Simulation summary

## Si(100)-p(2×2) (clean, buckled dimers), surface Si atom (bonded to 3 Si, and to O of the adsorbate; 0.3 Å below the adsorbate-free surface's top heavy atom) beside intact adsorbed Co(CO)3(NO), coverage 0.85 per nm²
r2SCAN+rVV10 results
length of the shortest silicon–silicon bond: 2.32 Å
upper end of the Si–Si bond-length range: 2.42 Å
d(Si–O_ads): 1.72 Å

## zinc blende SiGe, S dopant on a Si site, an ordered alloy, in its lowest form at each charge
DD-r2SCAN results
remark: not checked against measurements
V_rel (q = 0): 4.4 Å³
slope of the defect formation energy versus biaxial strain in the (001) plane (tensile positive) for charge state 0: -31 meV/%
dE_f/dε (uniaxial stress ∥ [110], tensile ε > 0, q = 0): -15 meV/%